DFT results

amorphous In-Ga oxide (In:Ga = 1:2), O atom (bonded to 1 In and 2 Ga; 2.98 Å from the defect) at interstitial H (charge -1; as H on metal; nearest metals Ga at 1.7 Å, Ga at 1.9 Å, In at 3.3 Å, Ga at 3.4 Å and Ga at 3.4 Å)
functional: HSE06 on r2SCAN geometries
remark: such values missed their lab check; a learned potential made the glass; usually not the lowest form at this charge
¹⁷O quadrupolar coupling constant C_Q: -3.93 MHz

amorphous ternary oxide containing gallium and zinc in a mole ratio of 5 to 1, O atom (bonded to 3 Ga; to 3 Ga and 1 Zn without the defect; 2.03 Å from the defect) at an O vacancy (charge 0; the missing O was bonded to 3 Ga; nearest metals Ga at 1.5 Å, Ga at 1.7 Å, Ga at 2.4 Å, Ga at 3.1 Å and Ga at 3.4 Å)
functional: r2SCAN
remark: not checked against measurements; a learned potential made the glass; with the core hole its sign may differ
initial-state O 1s core-level binding energy shift relative to the O average in the defect-free film: -0.08 eV
defect-induced initial-state shift in the O 1s binding energy of the same atom: 0.04 eV

cobalt metal (Co) (No. 194), brittle cleavage on a (0001) plane containing an interstitial boron layer, B coverage 4.78 atoms nm⁻² or 1 per 4 primitive 1×1 cells, no net cell charge, cleavage through a 1.98 Å interlayer gap
functional: PBEsol
largest magnetic moment on any atom after rigid separation by 2.2 Å: 1.86 Bohr magnetons
max. atomic magnetic moment (rigid cleavage, fully separated): 1.86 Bohr magnetons

interstitial H in amorphous In2O3 (in cells of 150 atoms), mean over O sites bonded to 3 In
functional: r2SCAN
remark: a learned potential made the glass; not checked against measurements
ΔE vs the average O site for the +1 charge state: -0.29 eV

Mg_5 on Ru(0001) with every fcc hollow filled by H, lowest total energy among the structures sampled, no cluster-surface reaction
functional: RPBE
remark: the same calculation in r2SCAN+rVV10 missed its lab check
cluster binding energy per atom vs. separated adatoms on the surface (positive = bound): 0.25 eV
energy cost of splitting off one atom as an isolated adatom: 0.36 eV
formation energy per atom with respect to bulk metal: 0.19 eV
cluster binding energy per atom with respect to atoms in vacuum (> 0 if bound): 1.15 eV
fragmentation energy into adsorbed clusters of 3 and 2 atoms: 0.13 eV

InN (hexagonal, P63mc) with 6.25% O occupancy on the N site (2.0×10²¹ cm⁻³), regularly spaced neutral dopants, constrained to the pristine r2SCAN cell, no SO coupling
functional: LAK on r2SCAN geometries
remark: not checked against measurements
ε_F − ε_c: 1.986 eV

alpha-quartz silicon(IV) oxide (No. 154), substitutional sulfur impurity at the oxygen site neighboring a substitutional zirconium impurity at the silicon site, total spin moment of 1 μB in the +3 charge state and 0 μB in the +2 charge state, with a metastable structure in the +2 charge state
functional: DD-r2SCAN
remark: it has rearranged away from the named sites; an unsure charge correction
configuration-coordinate difference ΔQ between the q = +3 and q = +2 equilibrium geometries: 10.73 amu^½ Å
largest atom displacement on changing charge state, +3/+2: 0.69 Å

a free-standing (10-10) film of 6 cation layers cut from wurtzite (P63mc) GaN, 2×1 cell, bare, doped with 1 In for Ga per 33 Å² cell, dopants in the middle layers
functional: LDA on r2SCAN+rVV10 geometries
remark: not checked against measurements
solution energy (taking up wurtzite InN and giving off wurtzite GaN): 0.243 eV per In
unsigned change in vacuum-level step relative to the undoped film: 0.09 eV

bare Al(111), band of the Al-F stretch of F bonded to Al and Mo (mixed with the Mo-F stretch of F bonded to Mo; the higher in wavenumber of 2 such; one mode per cell) at the reacting site after the step MoF6 → MoF5* + F*, 1.1 nm² cell
functional: PBEsol
remark: not checked against measurements; the product may have lower forms
infrared intensity per cell for polarization perpendicular to the surface: 0.6 km/mol

amorphous ternary oxide containing indium and zinc in a mole ratio of 1 to 3, O atom (bonded to 3 In and 1 Zn; 3.82 Å from the defect) at an O vacancy holding one H (charge -1; as H on metal; the missing O was bonded to 1 In and 3 Zn; nearest metals Zn at 1.9 Å, Zn at 2.1 Å, Zn at 2.1 Å, In at 2.2 Å and Zn at 3.1 Å)
functional: r2SCAN
remark: not checked against measurements; a learned potential made the glass; it may ionize in a larger cell; metals trap two of the electrons, and in HSE06 such forms are almost never as stable as charge +1; without the cell's charged background, about 0.2 eV higher per unit of positive charge; with the core hole its sign may differ
initial-state O 1s core-level binding energy shift relative to the O average in the defect-free film: 0.09 eV
defect-induced initial-state shift in the O 1s binding energy of the same atom: -0.21 eV

shorted capacitor of wurtzite Al0.67Sc0.33N (0001) on Al(111) and under Ru(0001), 8 cation planes thick, ordered alloy with zigzag chains of the rarer cation, fcc Al and hcp Ru strained to fit the film, abrupt single-domain model, at the top electrode
functional: TASK on r2SCAN+rVV10 geometries
remark: the same calculation in r2SCAN+rVV10 missed its lab check; an electrode reconstructed; includes any change in the interface's bonding
electron barrier with polarization pointing away from the electrode minus that with it pointing toward the electrode: -0.51 eV

amorphous ternary oxide containing gallium and zinc in a mole ratio of 2 to 1, Ga atom (bonded to 4 O; to 5 O without the defect; 2.44 Å from the defect) at interstitial H (charge +1; as a hydroxyl; nearest metals Ga at 2.4 Å, Ga at 2.6 Å, Zn at 2.6 Å, Ga at 2.6 Å and Zn at 3.2 Å)
functional: HSE06 on r2SCAN geometries
remark: such values missed their lab check; a learned potential made the glass
⁷¹Ga quadrupolar coupling constant C_Q: -8.8 MHz

attack of HF on SiF3-OGa(OH)2(H2O) (a cluster representing gallium silicate) that breaks the Si–O bond in water, with 3 extra explicit water molecules and 1 M etchant, via an associative route
functional: ωB97M-V/C-PCM//B3LYP-D4
remark: this method missed its lab check; includes the metal's uptake of water; the metal may hold too few waters; forms with a further bridge, which can be much lower, were left out
Gibbs free energy of the third intermediate (adduct) relative to the separated reactants at 25 °C: -28.7 kJ/mol
ΔG of adduct intermediate IM4 with respect to the separate reactants at 25 °C: -27.2 kJ/mol
free-energy difference at 25 °C (fifth transition state, with Si–O cleavage, minus separated reactants): 8.9 kJ/mol
G_rel of the product complex (25 °C, reference: infinitely separated reactants): -0.7 kJ/mol

bilayer of GaSe-type GaInS2 (S-In-Ga-S from the bottom) on ZrS2 sliding from AbC AbbA to AbC BccB stacking, atomic planes listed from the bottom, A/B/C for anions, layers strained to share one in-plane unit cell
functional: r2SCAN+rVV10
remark: not checked against measurements
unit cell length a: 3.693 Å
ZrS2 layer strain (biaxial): 0.45 %
biaxial strain of the GaSe-type GaInS2 (S-In-Ga-S from the bottom) layer: -0.44 %
magnitude of the electrostatic potential step across a lone GaSe-type GaInS2 layer on this lattice: 0.424 V
change in the electrostatic potential discontinuity, top-side minus bottom-side vacuum: -17.2 mV
magnitude of ΔP_2D/2 on switching (out-of-plane dipole per unit area): 0.076 pC/m

Pt at the Rh Σ11 (113) symmetric tilt GB with [1-10] tilt axis (fcc), solute on the most highly compressed Rh site, 0.84 nm² of boundary per solute atom
functional: r2SCAN
remark: this method missed its lab check
segregation energy ΔE_seg from a bulk Rh substitutional site (negative if bound): 0.01 eV

AlH2F* → AlHF* + H* over the clean Al-terminated D023-ZrAl3(110) surface
functional: rev-vdW-DF2
remark: this method puts whole depositions too far uphill
reaction energy at infinite separation of the adsorbed species: 0.12 eV

monoclinic HfO2 with a fluorinated (001) face carrying bridging fluorine at an areal density of 7.6 nm⁻², C atom (bonded to 3 H and N; one of 8 alike) of intact adsorbed Hf(NMe2)4, coverage 0.95 × 10¹⁴ cm⁻²
functional: r2SCAN+rVV10
remark: one of several forms of this termination; the surface is metastable, as it has a lower form
C-H bond length (min): 1.09 Å
longest C–H bond length: 1.10 Å
C-N bond distance: 1.47 Å
height above the topmost non-hydrogen atom of the adsorbate-free surface: 1.9 Å

amorphous InGaZnO_x (In/Ga/Zn molar ratio 1/3/6), O atom (neighbours Zn at 1.92 Å (which has 4 O), Zn at 1.92 Å (4 O), Zn at 1.96 Å (4 O), In at 2.15 Å (6 O); 2.64 Å from the defect) at an O vacancy (charge +2; the missing O was bonded to 1 Ga and 2 Zn; nearest metals Zn at 2.3 Å, Zn at 2.4 Å, Ga at 2.5 Å, Zn at 2.9 Å and Ga at 3.0 Å)
functional: HSE06 on r2SCAN geometries
remark: such values missed their lab check; a learned potential made the glass
¹⁷O quadrupolar coupling constant C_Q: 1.91 MHz
EFG asymmetry parameter η: 0.38

gaseous VCl3(NMe2), name: trichloro(dimethylamido)vanadium
functional: ωB97M-V//ωB97X-D3(BJ)
remark: spin-contaminated
Cl 3p contribution to the orbital from which the electron is removed in vertical ionisation: 20 %

amorphous Si28B6P4O75 (BPSG, 3 B : 2 P : 14 Si), reaction B-O + CH3OH → B-OCH3 + H-O of one molecule with one B-O bond, product structure for a typical bond of length 1.36 Å, where the B under attack has 3 O neighbors and the departing O has 1 B and 1 Si, at 124° to the bond
functional: r2SCAN+rVV10
remark: the glass is a bond-switching model
interatomic distance from the attacked B center to the leaving-group O: 2.25 Å
B···O separation of the attacked centre and the guest molecule's O: 1.36 Å
distance d(O–H) between the molecule's O and the H being transferred: 3.35 Å
internuclear distance r from the migrating H to the leaving-group O: 0.97 Å

amorphous ternary oxide containing indium and gallium in a mole ratio of 1 to 1, O atom (bonded to 3 In; 2.81 Å from the defect) at interstitial H (charge +1; as a hydroxyl; nearest metals Ga at 2.5 Å, In at 2.7 Å, In at 2.7 Å, Ga at 2.8 Å and In at 3.1 Å)
functional: LAK on r2SCAN geometries
remark: such values missed their lab check; a learned potential made the glass
¹⁷O quadrupolar coupling constant C_Q: 4.94 MHz

reaction MoHCp2* → MoH(Cp)* + (Cp)* on Mo/Si-terminated tetragonal MoSi2(110)
functional: harmonic transition-state theory on optB88-vdW//rev-vdW-DF2
remark: the same calculation in rev-vdW-DF2 missed its lab check on barriers
log10 k_f(200 °C) in s⁻¹: 8.1
log10 k_f(300 °C) in s⁻¹: 8.9
log10 k_f(400 °C) in s⁻¹: 9.6
log10 of the reverse reaction rate per site in s⁻¹ at unit coverages and 300 °C: 4.7

clean Ag(111), band of the rock of CH3 bonded to Si (mixed with the antisymmetric Si-C stretch of CH3 bonded to Si; the 2nd highest in wavenumber of 3 such; 2 modes per cell) at the reacting site after the step SiMe3(NMe2) → SiMe3* + NMe2*, slab model with a cell area of 1.2 nm²
functional: rev-vdW-DF2
remark: not checked against measurements; the product may have lower forms
infrared intensity per cell for polarization perpendicular to the surface: 0.1 km/mol

molybdenum (Mo) (No. 229), ordered Re-for-Mo substitution (1 per 16 Mo sites), Mo15Re cell in Pm-3m, no net charge, uniaxial-stress tension in [100], other stress components zero
functional: PBEsol
remark: not checked against measurements; earlier instabilities weren't tested
ideal tensile strength (first maximum of the true stress): 28.7 GPa
nominal tensile strain at the stress maximum: 12.5 %
relative change in ideal tensile strength (ITS) compared with the undoped material: -4.8 %